* Ru(0001), with a quarter layer of O in hcp hollows (2×2), surface Ru atom (bonded to O and 9 Ru, and to O of the adsorbate; 1.1 Å below the adsorbate-free surface's top heavy atom) beside adsorbed atomic O, coverage 0.99 per nm²: RPBE ΔSCF on r²SCAN+rVV10 geometries (remark: a bond of the surface opens) Ru 3d5/2 core-electron binding energy (CEBE) from E$_F$ on a scale anchored to one measured line 280.29 eV, XPS chemical shift of Ru 3d5/2 from the substrate component 0.30 eV